{"compound": "zinc-blende BN", "system": "point defect Fe(i), q = -1, S = 1/2, no scattering by free electrons or holes", "method": "PBEsol (partly with r²SCAN force constants) + T-matrix and Boltzmann transport", "remark": "the same calculation in r2SCAN missed its lab check on dopants that give free carriers; the defect's scattering is probably a little low; leaves out scattering by the defect's spin or reorientation; may not be converged in the phonon mesh; from a small supercell, whose images affect the defect strongly; sensitive to a small gap between the defect's levels", "defect concentration nd that lowers κL by 10% at room temperature [cm^-3]": 1.9e+18, "defect concentration nd that lowers κL by 50% at room temperature [cm^-3]": 2.3e+19}
{"compound": "w-AlN", "system": "point defect As(Al), -1 charge state with 1 unpaired spin, without phonon-carrier scattering, isotropic average", "method": "r²SCAN + T-matrix and Boltzmann transport", "remark": "this method missed its lab check on dopants that give free carriers; the defect's scattering is probably a little low; leaves out scattering by the defect's spin or reorientation", "defect concentration nd that lowers κL by 10% at room temperature [cm^-3]": 1.9e+18, "defect concentration nd that lowers κL by 50% at room temperature [cm^-3]": 3.1e+19}
{"compound": "wurtzite ZnO", "system": "point defect Mg(i), direction-averaged, defect charge +2, carrier-phonon scattering not included", "method": "r²SCAN + T-matrix and Boltzmann transport", "remark": "this method missed its lab check on dopants that give free carriers; the defect's scattering is probably a little low; rough, as an atom is too loosely held to be harmonic", "defect concentration nd that lowers κL by 10% at room temperature [cm^-3]": 1e+19, "defect concentration nd that lowers κL by 50% at room temperature [cm^-3]": 1.3e+20}
{"compound": "beta-Si3N4", "space_group": "P63/m", "system": "interstitial Fe, neutral, 2 unpaired electrons, averaged over directions", "method": "HSE06 (partly with r²SCAN force constants) + T-matrix and Boltzmann transport", "remark": "the same calculation in r2SCAN missed its lab check; leaves out scattering by the defect's spin or reorientation; may not be converged in the phonon mesh; this method makes the pure crystal's conductivity far too high; a defect's relative effect may be much too large", "defect concentration nd that lowers κL by 10% at room temperature [cm^-3]": 7.2e+18, "defect concentration nd that lowers κL by 50% at room temperature [cm^-3]": 1.6e+20}
{"compound": "zinc-blende InAs", "space_group": "F-43m, cubic", "system": "point defect Au(In), charge q = 0, 2S = 2", "method": "r²SCAN + T-matrix and Boltzmann transport", "remark": "this method missed its lab check; leaves out scattering by the defect's spin or reorientation; the host's gap nearly or wholly closes in this functional; sensitive to a small gap between the defect's levels", "defect concentration nd that lowers κL by 10% at room temperature [cm^-3]": 1.7e+18, "defect concentration nd that lowers κL by 50% at room temperature [cm^-3]": 4.2e+19}
{"compound": "rutile SnO2", "space_group": "P42/mnm", "system": "Mg on Sn's site, charge -1, 1 unpaired electron, no free-carrier scattering, averaged over directions", "method": "HSE06 (partly with r²SCAN force constants) + T-matrix and Boltzmann transport", "remark": "the same calculation in r2SCAN missed its lab check on dopants that give free carriers; the defect's scattering is probably a little low; leaves out scattering by the defect's spin or reorientation; the change in the bonds probably reaches beyond the atoms calculated", "defect concentration nd that lowers κL by 10% at room temperature [cm^-3]": 2.2e+19, "defect concentration nd that lowers κL by 50% at room temperature [cm^-3]": 2.8e+20}
{"compound": "monoclinic HfO2", "space_group": "P21/c, monoclinic", "system": "point defect F(i), direction-averaged, defect charge -1, carrier-phonon scattering not included", "method": "HSE06 (partly with r²SCAN force constants) + T-matrix and Boltzmann transport", "remark": "the same calculation in r2SCAN missed its lab check on dopants that give free carriers; the defect's scattering is probably a little low; the host's anharmonic force constants fit less well than usual", "defect concentration nd that lowers κL by 10% at room temperature [cm^-3]": 4.3e+19, "defect concentration nd that lowers κL by 50% at room temperature [cm^-3]": 7e+20}
{"compound": "ZnInGaO4", "space_group": "R3m, rhombohedral", "system": "point defect Ir(Zn), orientationally averaged, ordered configuration, +3 charge state, without scattering by free carriers", "method": "HSE06 (partly with r²SCAN force constants) + T-matrix and Boltzmann transport", "remark": "the same calculation in r2SCAN missed its lab check on dopants that give free carriers; the defect's scattering is probably a little low; the real, disordered material conducts heat much less well", "defect concentration nd that lowers κL by 10% at room temperature [cm^-3]": 1.5e+19, "defect concentration nd that lowers κL by 50% at room temperature [cm^-3]": 3.1e+20}
{"compound": "zinc-blende AlSb", "system": "V_Sb, defect charge +1, carrier-phonon scattering not included", "method": "PBEsol (partly with r²SCAN force constants) + T-matrix and Boltzmann transport", "remark": "the same calculation in r2SCAN missed its lab check on dopants that give free carriers; the defect's scattering is probably a little low; a lower structure may have been missed; this charge state may not be the stable one; rough, as an atom is too loosely held to be harmonic", "defect concentration nd that lowers κL by 10% at room temperature [cm^-3]": 1.2e+18, "defect concentration nd that lowers κL by 50% at room temperature [cm^-3]": 2e+19}
{"compound": "4H-SiC", "system": "point defect Cl(C), 4H polytype, C(h) site, q = -1, no phonon-carrier scattering, directionally averaged", "method": "HSE06 (partly with r²SCAN force constants) + T-matrix and Boltzmann transport", "remark": "the same calculation in r2SCAN missed its lab check on dopants that give free carriers; the defect's scattering is probably a little low; from a small supercell, whose images affect the defect strongly", "defect concentration nd that lowers κL by 10% at room temperature [cm^-3]": 4.5e+18, "defect concentration nd that lowers κL by 50% at room temperature [cm^-3]": 8.7e+19}
{"compound": "zinc-blende GeSi", "system": "point defect Au(Ge), ordered approximant, net defect charge +1 e, e-ph scattering omitted", "method": "HSE06 (partly with r²SCAN force constants) + T-matrix and Boltzmann transport", "remark": "the same calculation in r2SCAN missed its lab check on dopants that give free carriers; rough, as its electronic state depends on the k-points; the real, disordered material conducts heat much less well; rough, as an atom is too loosely held to be harmonic; the force constants are rough", "defect concentration nd that lowers κL by 10% at room temperature [cm^-3]": 2.8e+17, "defect concentration nd that lowers κL by 50% at room temperature [cm^-3]": 7.1e+18}
{"compound": "wurtzite BeO", "space_group": "P63mc", "system": "B on O's site, charge -3, no free-carrier scattering, averaged over directions", "method": "r²SCAN + T-matrix and Boltzmann transport", "remark": "this method missed its lab check on dopants that give free carriers; the defect's scattering is probably a little low", "defect concentration nd that lowers κL by 10% at room temperature [cm^-3]": 4.4e+18, "defect concentration nd that lowers κL by 50% at room temperature [cm^-3]": 5.3e+19}